Simulation summary

crystal & symmetry & method & in-plane (ab) hole effective mass [m0] & c-axis hole effective mass [m0] \\
\hline
Mg$_{2}$SeS & I$\bar{4}$2d & r²SCAN & 1.8 & 1.5 \\